Within DLPNO-CCSD(T)/CBS//B3LYP-D4 plus ωB97M-V/SMD solvation, the aqueous-phase reaction of HF2⁻ with SiH2(OH)-SiH3 (Si cluster model) that breaks the Si-Si bond (3 additional explicit water molecules, 1 M etchant, associative mechanism) (remark: this method missed its lab check) is found to have a Gibbs free energy barrier at 25 °C (largest rise from the reactants or any preceding minimum) of 70.6 kJ mol⁻¹ and a log10(k_Eyring/s⁻¹) per bond at 25 °C with 1 mol/L etchant of 0.4.

bond-breaking attack by aqueous H2O2, whose O–O bond stays intact, on the Y–O bond of the Y-silicate model cluster Y(OH)2(H2O)–OSi(OH)3 (alternative path (not the lowest found) with the incoming ligand adding to the metal first, 3 extra explicit waters, 1 M etchant) was studied in PBE0-D3(BJ)/SMD//B3LYP-D4 (remark: this method missed its lab check; the metal has fewer neighbors than in many solids, so may react far more easily than its film; the metal may hold too few waters; ωB97M-V's barriers on metals are below measured ones; forms with a further bridge, which can be much lower, were left out), where its Gibbs free energy barrier at 25 °C (largest rise from the reactants or any preceding minimum) equals 48.3 kJ mol⁻¹.

the aqueous cleavage of the Ge-H bond of Ge(GeH3)F2-H (a cluster model of germanium) by HF2⁻ (3 further explicit waters, etchant at 1 mol/L, associative path) was studied in PBE0-D3(BJ)/SMD//B3LYP-D4 (remark: this method missed its lab check; ωB97M-V's barriers for Ge and SiGe are far above those from measured etch rates), where its Gibbs free energy barrier at 25 °C (largest rise from the reactants or any preceding minimum) equals 106.1 kJ mol⁻¹ and its log10(k_Eyring/s⁻¹) per bond at 25 °C with 1 mol/L etchant equals -5.8.

Within LC-ωPBE-D3(BJ)/SMD//B3LYP-D4, aqueous Si-O scission with the H3PO4/H3O⁺ pair as the etchant (Si(OH)2F-OSi(OH)3 cluster for SiO2) (explicit solvation by 3 extra waters, 1 molar etchant in preassociated form, associative channel, distinct from the lowest channel identified) (remark: this method missed its lab check) is found to have a Gibbs free energy barrier at 25 °C (largest rise from the reactants or any preceding minimum) of 51.8 kJ mol⁻¹.

the aqueous cleavage of the Si-O bond of Si(C2H5)(OH)2-OSiH3 (a cluster model of a low-k film or a silane's monolayer) by water (helped by H3PO4) (3 extra explicit H2O, [etchant] = 1 M, associative alternative to the lowest pathway found) was studied in ωB97M-V/C-PCM//B3LYP-D4 (remark: this method missed its lab check), where its Gibbs free energy barrier at 25 °C (largest rise from the reactants or any preceding minimum) equals 107.9 kJ mol⁻¹.

the aqueous cleavage of the Si-C bond of Si(OH)3-CH=CH2 (a cluster model of a low-k film, as made or after a plasma) by acid hydrolysis with H3O⁺ (extra explicit H2O: 3, etchant: 1 mol/L, pathway: direct, no adduct) was studied in PBE0-D3(BJ)/SMD//B3LYP-D4 (remark: this method missed its lab check; probably too high, as the hydronium must stay beside the bond), where its Gibbs free energy barrier at 25 °C (largest rise from the reactants or any preceding minimum) equals 127.1 kJ mol⁻¹ and its log10(k_Eyring/s⁻¹) per bond at 25 °C with 1 mol/L etchant equals -9.5.

Within LC-ωPBE-D3(BJ)/SMD//B3LYP-D4, the Si-N cleavage reaction in silicon nitride wet etching by aqueous H2F3⁻ (model cluster SiF3-NHSiH3) (3 extra explicit H2O, [etchant] = 1 M, associative alternative to the lowest pathway found) (remark: this method missed its lab check; ωB97M-V's Si-N barriers are far below those from measured etch rates) is found to have a Gibbs free energy barrier at 25 °C (largest rise from the reactants or any preceding minimum) of 42.1 kJ mol⁻¹.

Within ωB97M-V/C-PCM//B3LYP-D4, water-induced Si–O bond rupture facilitated by aqueous H3PO4 in the organosilicate low-k model compound Si(CH3)3-OSiH3 (extra explicit H2O: 3, etchant: 1 mol/L, pathway: direct, no adduct) (remark: this method missed its lab check) is found to have a Gibbs free energy barrier at 25 °C (largest rise from the reactants or any preceding minimum) of 110.5 kJ mol⁻¹ and a log10(k_Eyring/s⁻¹) per bond at 25 °C with 1 mol/L etchant of -6.6.

Si–Si bond oxidation in SiH(SiH3)F-SiH3 (Si cluster model) by aqueous HO2⁻ (with 3 extra water molecules treated explicitly, 1 mol L⁻¹ etchant, oxidation via a multistep mechanism) was studied in ωB97M-V/SMD//B3LYP-D4 (remark: this method missed its lab check; rough, as its top isn't a saddle), where its effective activation Gibbs energy at 25 °C (maximum rise above the lowest preceding minimum, reactants and off-path minima included) equals 35.8 kJ mol⁻¹, its log10(k_Eyring/s⁻¹) per bond at 25 °C with 1 mol/L etchant equals 6.5 and its Eyring log(k2/M⁻¹ s⁻¹) per bond at 25 °C and infinite dilution equals 9.4.

nucleophilic attack by F⁻(aq) on the SiON model cluster SiF3-OSi(NH2)3 with rupture of the Si–O bond (3 additional explicit water molecules, 1 M etchant, associative mechanism) was studied in ωB97M-V/SMD//B3LYP-D4 (remark: this method missed its lab check), where its Gibbs free energy barrier at 25 °C (largest rise from the reactants or any preceding minimum) equals 50.1 kJ mol⁻¹ and its log10(k_Eyring/s⁻¹) per bond at 25 °C with 1 mol/L etchant equals 4.0.

Zr–O bond scission in Zr(OH)2F-OZr(OH)3, a molecular model of ZrO2, via acidic hydrolysis with H3O⁺ in water (1 M etchant, +3 explicit H2O, hydrolytic cleavage) was studied in r²SCAN-D4/SMD//B3LYP-D4 (remark: this method missed its lab check; the metal has fewer neighbors than in many solids, so may react far more easily than its film; the metal may hold too few waters; ωB97M-V's barriers on metals are below measured ones; forms with a further bridge, which can be much lower, were left out), where its Gibbs free energy barrier at 25 °C (largest rise from the reactants or any preceding minimum) equals 54.1 kJ mol⁻¹ and its log10(k_Eyring/s⁻¹) per bond at 25 °C with 1 mol/L etchant equals 3.3.

Within PBE0-D3(BJ)/SMD//B3LYP-D4, Si–N bond cleavage by F⁻ in the silicon nitride cluster model Si(NH2)2F-NHSiH3 in aqueous solution (1 further explicit water, etchant at 1 mol/L, associative path) (remark: this method missed its lab check; with so few waters the separated reactants lie too high, so the etchant seems too reactive; ωB97M-V's Si-N barriers are far below those from measured etch rates) is found to have a Gibbs free energy barrier at 25 °C (largest rise from the reactants or any preceding minimum) of 86.3 kJ mol⁻¹ and a log10(k_Eyring/s⁻¹) per bond at 25 °C with 1 mol/L etchant of -2.3.

Within ωB97M-V/C-PCM//B3LYP-D4, HF-induced Ge–H bond breaking in the SiGe model cluster Ge(SiH3)2(OH)–H in water (3 additional explicit water molecules, 1 M etchant, associative mechanism) (remark: this method missed its lab check; ωB97M-V's barriers for Ge and SiGe are far above those from measured etch rates) is found to have a Gibbs free energy barrier at 25 °C (largest rise from the reactants or any preceding minimum) of 133.0 kJ mol⁻¹ and a log10(k_Eyring/s⁻¹) per bond at 25 °C with 1 mol/L etchant of -10.5.

Si-C bond breaking by OH⁻ in the water-solvated Si(OH)2F-CH3 cluster model of a low-permittivity organosilicate (3 additional explicit water molecules, 1 M etchant, associative mechanism) was studied in PBE0-D3(BJ)/SMD//B3LYP-D4 (remark: this method missed its lab check), where its Gibbs free energy barrier at 25 °C (largest rise from the reactants or any preceding minimum) equals 138.6 kJ mol⁻¹ and its log10(k_Eyring/s⁻¹) per bond at 25 °C with 1 mol/L etchant equals -11.5.

Within DLPNO-CCSD(T)/CBS//B3LYP-D4 plus ωB97M-V/SMD solvation, HF-mediated B–F bond scission of [B(OH)F2-F]⁻ by water in aqueous medium (dissociative mechanism, 3 additional explicit waters, etchant concentration 1 mol/L) (remark: this method missed its lab check; rough, as its top isn't a saddle) is found to have a Gibbs free energy barrier at 25 °C (largest rise from the reactants or any preceding minimum) of 86.3 kJ mol⁻¹ and a log10(k_Eyring/s⁻¹) per bond at 25 °C with 1 mol/L etchant of -2.3.

Ge-O bond breaking by H2O2(aq), without O-O scission, in GeO2 modeled as a GeCl3-OGeH3 cluster (3 additional explicit water molecules, 1 M etchant, associative mechanism) was studied in LC-ωPBE-D3(BJ)/SMD//B3LYP-D4 (remark: this method missed its lab check), where its Gibbs free energy barrier at 25 °C (largest rise from the reactants or any preceding minimum) equals 66.5 kJ mol⁻¹ and its log10(k_Eyring/s⁻¹) per bond at 25 °C with 1 mol/L etchant equals 1.1.

Ga–P bond scission in Ga(OH)2(H2O)-PH2, a molecular model of GaP, via acidic hydrolysis with H3O⁺ in water (1 M etchant, +4 explicit H2O, hydrolytic cleavage) was studied in PBE0-D3(BJ)/SMD//B3LYP-D4 (remark: this method missed its lab check; the metal has fewer neighbors than in many solids, so may react far more easily than its film; the metal may hold too few waters; ωB97M-V's barriers on metals are below measured ones), where its Gibbs free energy barrier at 25 °C (largest rise from the reactants or any preceding minimum) equals 57.0 kJ mol⁻¹ and its log10(k_Eyring/s⁻¹) per bond at 25 °C with 1 mol/L etchant equals 2.8.

Within r²SCAN-D4/SMD//B3LYP-D4, the splitting of Si(GeH3)(OH)2-GeH3 (model cluster for SiGe) at its Si–Ge bond by aqueous HF with two etchant molecules taking part (explicit solvation by 3 extra waters, 1 molar etchant in preassociated form, associative channel) (remark: this method missed its lab check; ωB97M-V's barriers for Ge and SiGe are far above those from measured etch rates) is found to have a Gibbs free energy barrier at 25 °C (largest rise from the reactants or any preceding minimum) of 58.6 kJ mol⁻¹ and a base-10 logarithm of the per-bond Eyring rate in s⁻¹ at 25 °C and a pre-associated etchant concentration of 1 mol L⁻¹ of 2.5.

the aqueous cleavage of the Si-Si bond of Si(SiH3)F2-SiH3 (a cluster model of silicon) by HF with HCl (3 further explicit waters, etchant at 1 mol/L, its parts already together, an alternative to the lowest path found, direct path with no adduct) was studied in ωB97M-V/SMD//B3LYP-D4 (remark: this method missed its lab check), where its Gibbs free energy barrier at 25 °C (largest rise from the reactants or any preceding minimum) equals 105.1 kJ mol⁻¹.

the aqueous oxidation of the Si-C bond of Si(OH)3-CH3 (a cluster model of a low-k organosilicate) by H2O2 (3 further explicit waters, etchant at 1 mol/L, multistep oxidation) was studied in ωB97M-V/C-PCM//B3LYP-D4 (remark: this method missed its lab check; probably too high, as this functional overestimates saddles with a long O-O bond), where its Gibbs free energy barrier at 25 °C (largest rise from the reactants or any preceding minimum) equals 175.6 kJ mol⁻¹ and its log10(k_Eyring/s⁻¹) per bond at 25 °C with 1 mol/L etchant equals -18.0.

the aqueous-phase H2O2 oxidation of the SiH2(OH)-SiH2SiH3 cluster model of Si at its Si-Si bond (with 3 extra water molecules treated explicitly, 1 mol L⁻¹ etchant, oxidation via a multistep mechanism) was studied in LC-ωPBE-D3(BJ)/SMD//B3LYP-D4 (remark: this method missed its lab check), where its Gibbs free energy barrier at 25 °C (largest rise from the reactants or any preceding minimum) equals 127.9 kJ mol⁻¹ and its log10(k_Eyring/s⁻¹) per bond at 25 °C with 1 mol/L etchant equals -9.6.

Within ωB97M-V/SMD//B3LYP-D4, the aqueous cleavage of the Si-O bond of Si(OH)3-OGa(OH)2(H2O) (a cluster model of a silicate of Ga) by F⁻ (3 further explicit waters, etchant at 1 mol/L, associative path) (remark: this method missed its lab check; a lower path may exist; the metal has fewer neighbors than in many solids, so may react far more easily than its film; the metal may hold too few waters; forms with a further bridge, which can be much lower, were left out) is found to have a Gibbs free energy barrier at 25 °C (largest rise from the reactants or any preceding minimum) of 68.6 kJ mol⁻¹ and a log10(k_Eyring/s⁻¹) per bond at 25 °C with 1 mol/L etchant of 0.8.

aq. H2O2 oxidation of GeH2(SiH3)-SiH3 (Ge-Si bond, SiGe cluster model) (etchant conc. 1 M, 3 added explicit waters, alternate to the lowest path located, single-step oxidation mechanism) was studied in r²SCAN-D4/SMD//B3LYP-D4 (remark: this method missed its lab check; ωB97M-V's barriers for Ge and SiGe are far above those from measured etch rates), where its Gibbs free energy barrier at 25 °C (largest rise from the reactants or any preceding minimum) equals 86.0 kJ mol⁻¹.

the aqueous cleavage of the Sn-O bond of Sn(OH)3-OIn(OH)2(H2O) (a cluster model of an oxide of In, Ga, Zn or Sn, such as IGZO or ITO) by oxalic acid (plus 3 explicit H2O, etchant conc. 1 M, route beginning with attachment of the incoming group to the metal) was studied in r²SCAN-D4/SMD//B3LYP-D4 (remark: this method missed its lab check; the metal has fewer neighbors than in many solids, so may react far more easily than its film; the metal may hold too few waters; ωB97M-V's barriers on metals are below measured ones; forms with a further bridge, which can be much lower, were left out), where its Gibbs free energy barrier at 25 °C (largest rise from the reactants or any preceding minimum) equals 67.3 kJ mol⁻¹ and its log10(k_Eyring/s⁻¹) per bond at 25 °C with 1 mol/L etchant equals 1.0.

aqueous Si-N acid hydrolysis of Si(NH2)2(OH)-N(SiH3)2 (SiN cluster model) with H3O⁺ (3 extra explicit H2O, [etchant] = 1 M, associative alternative to the lowest pathway found) was studied in ωB97M-V/C-PCM//B3LYP-D4 (remark: this method missed its lab check; ωB97M-V's Si-N barriers are far below those from measured etch rates), where its Gibbs free energy barrier at 25 °C (largest rise from the reactants or any preceding minimum) equals 82.7 kJ mol⁻¹.

the aqueous cleavage of the Si-O bond of Si(OH)3-OAs(OH)2 (a cluster model of arsenic-doped oxide) by acid hydrolysis with H3O⁺ (3 further explicit waters, etchant at 1 mol/L, associative path) was studied in r²SCAN-D4/SMD//B3LYP-D4 (remark: this method missed its lab check; probably too high, as the hydronium must stay beside the bond), where its Gibbs free energy barrier at 25 °C (largest rise from the reactants or any preceding minimum) equals 72.4 kJ mol⁻¹ and its log10(k_Eyring/s⁻¹) per bond at 25 °C with 1 mol/L etchant equals 0.1.

Within PBE0-D3(BJ)/SMD//B3LYP-D4, aqueous-phase Hf–O bond breaking by the OH⁻ anion in hafnium silicate modeled by the Hf(OH)3-OSi(OH)3 cluster (1 M etchant, +3 explicit H2O, hydrolytic cleavage) (remark: this method missed its lab check; the metal has fewer neighbors than in many solids, so may react far more easily than its film; the metal may hold too few waters; ωB97M-V's barriers on metals are below measured ones; forms with a further bridge, which can be much lower, were left out) is found to have a Gibbs free energy barrier at 25 °C (largest rise from the reactants or any preceding minimum) of 45.3 kJ mol⁻¹ and a log10(k_Eyring/s⁻¹) per bond at 25 °C with 1 mol/L etchant of 4.9.

Within ωB97M-V/SMD//B3LYP-D4, the aqueous cleavage of the Zn-O bond of Zn(OH)(H2O)2-OSn(OH)3 (a cluster model of an oxide of In, Ga, Zn or Sn, such as IGZO or ITO) by acid hydrolysis with H3O⁺ (1 M etchant, +3 explicit H2O, hydrolytic cleavage) (remark: this method missed its lab check; a structure keeps a stray imaginary mode; the metal has fewer neighbors than in many solids, so may react far more easily than its film; the metal may hold too few waters; ωB97M-V's barriers on metals are below measured ones; forms with a further bridge, which can be much lower, were left out) is found to have a Gibbs free energy barrier at 25 °C (largest rise from the reactants or any preceding minimum) of 35.3 kJ mol⁻¹ and a log10(k_Eyring/s⁻¹) per bond at 25 °C with 1 mol/L etchant of 6.6.

Within r²SCAN-D4/SMD//B3LYP-D4, the aqueous cleavage of the Si-O bond of Si(OH)3-OPO(OH)2 (a cluster model of phosphosilicate glass) by water (helped by H3PO4) (3 extra explicit H2O, [etchant] = 1 M, associative alternative to the lowest pathway found) (remark: this method missed its lab check) is found to have a Gibbs free energy barrier at 25 °C (largest rise from the reactants or any preceding minimum) of 73.6 kJ mol⁻¹.

aqueous Si-O scission with F⁻ as the etching species (Si(OH)3-OSiH3 cluster for SiO2) (4 additional explicit water molecules, 1 M etchant, associative mechanism) was studied in r²SCAN-D4/SMD//B3LYP-D4 (remark: this method missed its lab check), where its Gibbs free energy barrier at 25 °C (largest rise from the reactants or any preceding minimum) equals 49.1 kJ mol⁻¹ and its log10(k_Eyring/s⁻¹) per bond at 25 °C with 1 mol/L etchant equals 4.2.

Within PBE0-D3(BJ)/SMD//B3LYP-D4, the Si-N cleavage reaction in silicon nitride wet etching by aqueous HF2⁻ (model cluster SiF3-NH2) (+3 explicit H2O, 1 M etchant, associative route, 2nd alternative to the lowest route found) (remark: this method missed its lab check; rough, as a constrained structure stands in for a saddle; ωB97M-V's Si-N barriers are far below those from measured etch rates) is found to have a Gibbs free energy barrier at 25 °C (largest rise from the reactants or any preceding minimum) of 61.6 kJ mol⁻¹.

Within ωB97M-V/C-PCM//B3LYP-D4, the cleavage of the Sc–N bond by aqueous OH⁻ in the Sc(OH)2(H2O)-NHSc(OH)2(H2O) cluster model of ScN (1 M etchant, +3 explicit H2O, hydrolytic cleavage) (remark: this method missed its lab check; the metal has fewer neighbors than in many solids, so may react far more easily than its film; the metal may hold too few waters; ωB97M-V's barriers on metals are below measured ones; forms with a further bridge, which can be much lower, were left out) is found to have a Gibbs free energy barrier at 25 °C (largest rise from the reactants or any preceding minimum) of 46.0 kJ mol⁻¹ and a log10(k_Eyring/s⁻¹) per bond at 25 °C with 1 mol/L etchant of 4.7.